Within HSE06, an Au_Al center in wurtzite aluminium nitride [P6_3mc] (charge -1, spin 1/2, about C3v symmetry, nucleus: N with 3 Al at 1.81 to 1.84 Å and 1 Au at 2.20 Å, 2.2 Å from the atom with the most spin, mean of 3 alike) is found to have a ¹⁴N HFC principal value Aii (lowest in magnitude) of -0.60 MHz, a nitrogen-14 hyperfine interaction tensor eigenvalue with the middle absolute value of -0.70 MHz, a largest-magnitude principal value of the ¹⁴N hyperfine tensor of 9.18 MHz and a core polarisation term of the ¹⁴N isotropic HFCC of -3.00 MHz.